DFT results

| Compound | Space group | Case | observed | Method | Result |
|---|---|---|---|---|---|
| CdSnO3 | R32 | - | - | SevenNet-l3i5 (machine-learned potential) | G$_{Hill}$ 42.59 GPa; Hill-averaged Young's modulus 115.9 GPa; elastic tensor component C$_{11}$ 213.8 GPa; elastic tensor component C$_{12}$ 134.6 GPa; elastic tensor component C$_{13}$ 91.83 GPa; elastic tensor component C$_{33}$ 192.8 GPa |
| MnVAs$_2$ | P$\bar{3}$m1, no. 164 | - | - | SevenNet-0 (machine-learned potential) | G$_{Hill}$ 27.13 GPa; Hill-averaged Young's modulus 73.52 GPa; elastic tensor component C$_{11}$ 101.9 GPa; elastic tensor component C$_{12}$ 67.95 GPa; elastic tensor component C$_{13}$ 77.48 GPa; elastic tensor component C$_{33}$ 115.2 GPa |
| cubic SrHfO$_3$ | - | at 12 GPa | SrHfO3 (orthorhombic perovskite, Pnma) at ambient pressure: shear modulus 87.9 GPa (ceramic, 298 K, 91% dense, ultrasonic pulse-echo), Young's modulus 220 GPa (ceramic, 298 K, 91% dense, ultrasonic pulse-echo) | SevenNet-l3i5 (machine-learned potential) | G$_{Hill}$ 109.8 GPa; Hill-averaged Young's modulus 281.2 GPa; elastic tensor component C$_{11}$ 435.3 GPa; elastic tensor component C$_{12}$ 103.7 GPa; elastic tensor component C$_{44}$ 82.79 GPa; ν$_{VRH}$ 0.281 |
| MgCu2-type SrAl$_2$ | - | - | - | MACE-MPA-0 (machine-learned potential) | G$_{Hill}$ 35.04 GPa; Hill-averaged Young's modulus 84.11 GPa; elastic tensor component C$_{11}$ 92.91 GPa; elastic tensor component C$_{12}$ 23.73 GPa; elastic tensor component C$_{44}$ 35.34 GPa; ν$_{VRH}$ 0.200 |
| β-Sn3N4 | P63/m | - | Sn3N4 (γ, spinel, Fd-3m): shear modulus 64 GPa (nanoindentation) | MACE-MPA-0 (machine-learned potential) | G$_{Hill}$ 36.59 GPa; Hill-averaged Young's modulus 100.2 GPa; elastic tensor component C$_{11}$ 178.0 GPa; elastic tensor component C$_{12}$ 103.2 GPa; elastic tensor component C$_{13}$ 92.98 GPa; elastic tensor component C$_{33}$ 223.6 GPa |
| CdHg$_4$SSe$_4$ | Imm2, no. 44 | - | - | PET-MAD-S 1.6 (machine-learned potential) | G$_{Hill}$ 13.04 GPa; Hill-averaged Young's modulus 35.88 GPa; ν$_{VRH}$ 0.375; polycrystalline longitudinal sound velocity 2.999 km s⁻¹; v$_t$ (polycrystal) 1.340 km s⁻¹; elastic-constant Debye temperature T$_D$ 146.7 K |
| Ga2PAs | Cm | - | - | PBE | G$_{Hill}$ 45.82 GPa; Hill-averaged Young's modulus 112.4 GPa; ν$_{VRH}$ 0.227; H$_V$ (empirical estimate) 6.918 GPa; polycrystalline longitudinal sound velocity 5.318 km s⁻¹ |
| Ba3ZrSn2O9 | P4/mmm | - | - | MACE-MPA-0 (machine-learned potential) | G$_{Hill}$ 82.36 GPa; Hill-averaged Young's modulus 205.9 GPa; elastic tensor component C$_{11}$ 254.0 GPa; elastic tensor component C$_{12}$ 76.47 GPa; elastic tensor component C$_{13}$ 78.70 GPa; elastic tensor component C$_{33}$ 259.2 GPa |
| TiTaCo2 | P4/mmm | - | - | EAM (force field) | G$_{Hill}$ 45.20 GPa; Hill-averaged Young's modulus 122.8 GPa; elastic tensor component C$_{11}$ 201.5 GPa; elastic tensor component C$_{12}$ 82.01 GPa; elastic tensor component C$_{13}$ 156.1 GPa; elastic tensor component C$_{33}$ 200.8 GPa |
| CsCl-type MgLi | - | - | - | SevenNet-0 (machine-learned potential) | G$_{Hill}$ 10.84 GPa; Hill-averaged Young's modulus 28.80 GPa; elastic tensor component C$_{11}$ 33.38 GPa; elastic tensor component C$_{12}$ 25.12 GPa; elastic tensor component C$_{44}$ 20.22 GPa |
| hafnium niobium oxide (HfNbO4) | R-3m | - | - | MACE-MPA-0 (machine-learned potential) | G$_{Hill}$ 94.45 GPa; Hill-averaged Young's modulus 254.1 GPa; elastic tensor component C$_{11}$ 404.6 GPa; elastic tensor component C$_{12}$ 185.7 GPa; elastic tensor component C$_{13}$ 239.5 GPa; elastic tensor component C$_{33}$ 324.2 GPa |
| MgCoO3 | R-3 | - | - | PBE | G$_{Hill}$ 82.53 GPa; Hill-averaged Young's modulus 212.8 GPa; elastic tensor component C$_{11}$ 305.5 GPa; elastic tensor component C$_{12}$ 135.6 GPa; elastic tensor component C$_{13}$ 98.23 GPa; elastic tensor component C$_{33}$ 252.7 GPa |
| Ba$_2$TiTaO$_6$ | P4/mmm, no. 123 | - | - | MACE-MPA-0 (machine-learned potential) | G$_{Hill}$ 86.64 GPa; Hill-averaged Young's modulus 216.8 GPa; elastic tensor component C$_{11}$ 292.2 GPa; elastic tensor component C$_{12}$ 99.24 GPa; elastic tensor component C$_{13}$ 87.54 GPa; elastic tensor component C$_{33}$ 199.8 GPa |
| Mg$_{14}$SiAs | Amm2, no. 38 | - | - | SevenNet-l3i5 (machine-learned potential) | G$_{Hill}$ 7.92 GPa; Hill-averaged Young's modulus 22.05 GPa; ν$_{VRH}$ 0.392; polycrystalline longitudinal sound velocity 4.603 km s⁻¹; v$_t$ (polycrystal) 1.944 km s⁻¹; elastic-constant Debye temperature T$_D$ 233.8 K |
| cubic PbZrO$_3$ | - | - | C11 180.3 GPa (cubic perovskite, single crystal, paraelectric phase, softened close to the antiferroelectric transition temperature, Brillouin light scattering), C44 71.3 GPa (cubic perovskite, single crystal, paraelectric phase, about 151 K above the antiferroelectric transition, Brillouin light scattering) | LDA | G$_{Hill}$ 86.10 GPa; Hill-averaged Young's modulus 223.1 GPa; elastic tensor component C$_{11}$ 356.5 GPa; elastic tensor component C$_{12}$ 94.26 GPa; elastic tensor component C$_{44}$ 64.56 GPa |
| YAlN$_2$ | P$\bar{4}$m2, no. 115 | - | - | MACE-MPA-0+D3(BJ) (machine-learned potential) | G$_{Hill}$ 25.75 GPa; Hill-averaged Young's modulus 72.59 GPa; elastic tensor component C$_{11}$ 236.4 GPa; elastic tensor component C$_{12}$ 94.11 GPa; elastic tensor component C$_{13}$ 129.7 GPa; elastic tensor component C$_{33}$ 123.5 GPa |
| Mg | C2/m, no. 12 | - | Mg (P63/mmc): Poisson's ratio 0.291, longitudinal speed of sound 5.8 km/s, transverse speed of sound 3050 m/s, or 3.05 km/s (mean value); Mg (hcp, P63/mmc): shear modulus 17 GPa; Mg (hexagonal, P63/mmc): Young's modulus 45 GPa | PBE | G$_{Hill}$ 20.86 GPa; Hill-averaged Young's modulus 52.75 GPa; energy relative to the P63/mmc phase -7.52 meV per atom; ν$_{VRH}$ 0.264; polycrystalline longitudinal sound velocity 6.067 km s⁻¹; v$_t$ (polycrystal) 3.435 km s⁻¹ |
| CsTlAs2F12 | P-1 | - | - | PET-MAD-S 1.6 (machine-learned potential) | G$_{Hill}$ 8.54 GPa; Hill-averaged Young's modulus 22.19 GPa; ν$_{VRH}$ 0.299; polycrystalline longitudinal sound velocity 2.539 km s⁻¹; v$_t$ (polycrystal) 1.359 km s⁻¹; elastic-constant Debye temperature T$_D$ 179.1 K |
| Li$_4$MoCo$_3$P$_4$ | Amm2, no. 38 | - | - | MACE-MPA-0 (machine-learned potential) | G$_{Hill}$ 36.31 GPa; Hill-averaged Young's modulus 91.83 GPa |
| CsKCl2 | R-3m | at 2 GPa | - | PBE | G$_{Hill}$ 8.92 GPa; Hill-averaged Young's modulus 23.67 GPa; elastic tensor component C$_{11}$ 33.68 GPa; elastic tensor component C$_{12}$ 13.91 GPa; elastic tensor component C$_{13}$ 20.09 GPa |
| TiCuAl | P3m1, no. 156 | - | - | EAM (force field) | G$_{Hill}$ 32.92 GPa; Hill-averaged Young's modulus 87.95 GPa; elastic tensor component C$_{11}$ 148.0 GPa; elastic tensor component C$_{12}$ 70.16 GPa; elastic tensor component C$_{13}$ 52.33 GPa; elastic tensor component C$_{33}$ 157.9 GPa |
| TaP | I4$_1$md, no. 109 | - | - | PBE | G$_{Hill}$ 119.9 GPa; Hill-averaged Young's modulus 300.9 GPa; elastic tensor component C$_{11}$ 355.0 GPa; elastic tensor component C$_{12}$ 162.2 GPa; elastic tensor component C$_{13}$ 132.4 GPa; elastic tensor component C$_{33}$ 294.8 GPa |
| GaSb | - | - | shear modulus 34 GPa (polycrystal, 298 K), Young's modulus 76 GPa (sphalerite), C11 88.39 GPa (single crystal, 298 K), C12 40.23 GPa (cubic), C44 43.22 GPa (single crystal, 300 K), Poisson's ratio 0.31 (zincblende) | PBE | G$_{Hill}$ 28.69 GPa; Hill-averaged Young's modulus 70.86 GPa; elastic tensor component C$_{11}$ 72.01 GPa; elastic tensor component C$_{12}$ 30.85 GPa; elastic tensor component C$_{44}$ 35.84 GPa; ν$_{VRH}$ 0.235 |
| Nb$_6$SiAs | Pm$\bar{3}$, no. 200 | - | - | MACE-MPA-0 (machine-learned potential) | G$_{Hill}$ 90.25 GPa; Hill-averaged Young's modulus 233.3 GPa; elastic tensor component C$_{11}$ 343.7 GPa; elastic tensor component C$_{12}$ 109.5 GPa; elastic tensor component C$_{44}$ 75.77 GPa; ν$_{VRH}$ 0.293 |
| PbSi4CGe4 | Cm | - | - | PET-MAD-S 1.6 (machine-learned potential) | G$_{Hill}$ 47.88 GPa; Hill-averaged Young's modulus 120.4 GPa; ν$_{VRH}$ 0.258; polycrystalline longitudinal sound velocity 5.348 km s⁻¹; v$_t$ (polycrystal) 3.057 km s⁻¹; elastic-constant Debye temperature T$_D$ 371.6 K |
| Al8Se5S3 | Cm | - | - | PET-OMat-S+D3(BJ) (machine-learned potential) | G$_{Hill}$ 17.65 GPa; Hill-averaged Young's modulus 44.05 GPa; ν$_{VRH}$ 0.247 |
| CsCl-type CsBr | Pm$\bar{3}$m, no. 221 | - | shear modulus 8.81 GPa (CsCl structure, 300 K, Hill average of single-crystal constants, ultrasonic pulse), Young's modulus 23 GPa (cubic, 293 K, polycrystalline average calculated from single-crystal elastic data), C11 30.63 GPa (CsCl type, single crystal, 298 K), C12 8.07 GPa (CsCl type, single crystal, 298 K), C44 7.47 GPa (single crystal, 300 K, adiabatic, ultrasonic) | PBE | G$_{Hill}$ 6.57 GPa; Hill-averaged Young's modulus 16.73 GPa; elastic tensor component C$_{11}$ 26.78 GPa; elastic tensor component C$_{12}$ 5.00 GPa; elastic tensor component C$_{44}$ 4.63 GPa |
| cubic perovskite CaRuO$_3$ | - | - | - | PET-OMat-S (machine-learned potential) | G$_{Hill}$ 47.74 GPa; Hill-averaged Young's modulus 130.4 GPa; elastic tensor component C$_{11}$ 251.2 GPa; elastic tensor component C$_{12}$ 118.2 GPa; elastic tensor component C$_{44}$ 38.15 GPa |
| B$_5$Sb$_3$As$_2$ | Imm2, no. 44 | - | - | PET-OMat-S (machine-learned potential) | G$_{Hill}$ 90.73 GPa; Hill-averaged Young's modulus 211.7 GPa; ν$_{VRH}$ 0.167; H$_V$ (empirical estimate) 13.70 GPa; polycrystalline longitudinal sound velocity 6.304 km s⁻¹; v$_t$ (polycrystal) 3.987 km s⁻¹ |
| ordered AlP$_{0.75}$As$_{0.25}$ | Amm2, no. 38 | on the lattice of Ga4P3As | - | PBEsol | G$_{Hill}$ 44.10 GPa; Hill-averaged Young's modulus 113.4 GPa; ν$_{VRH}$ 0.286; polycrystalline longitudinal sound velocity 7.298 km s⁻¹; v$_t$ (polycrystal) 3.994 km s⁻¹ |
| Sr$_2$PdWO$_6$ | Fm$\bar{3}$m, no. 225 | - | - | PET-OMat-S (machine-learned potential) | G$_{Hill}$ 51.09 GPa; Hill-averaged Young's modulus 135.2 GPa; elastic tensor component C$_{11}$ 238.4 GPa; elastic tensor component C$_{12}$ 71.83 GPa; elastic tensor component C$_{44}$ 36.44 GPa; ν$_{VRH}$ 0.323 |
| Hg2SSe | P-4m2 | on the lattice of Cd2SSe | - | SevenNet-0 (machine-learned potential) | G$_{Hill}$ 7.03 GPa; Hill-averaged Young's modulus 20.18 GPa; elastic tensor component C$_{11}$ 68.85 GPa; elastic tensor component C$_{12}$ 37.41 GPa; elastic tensor component C$_{13}$ 47.99 GPa; elastic tensor component C$_{33}$ 59.70 GPa |